* wurtzite GaN (P63mc), interstitial O, net spin 1 μB at charge -1 and 0 μB at charge -2, in a metastable form at charge -1: DD-r2SCAN (remark: one charge is never the lowest (negative U)) transition level above valence band (-1/-2) 2.04 eV, transition level below conduction band (-1/-2) 1.65 eV
* extra Cu atom in organosilicate glass (SiCOH), CH2 bridge fraction 25%, mean over cells' lowest sites: DD-PBE0 on r2SCAN geometries (remark: not checked against measurements; the glass is a bond-switching model; an electronic state is unsure; this method may prefer other sites) transition level above valence band (+2/+1) 1.23 eV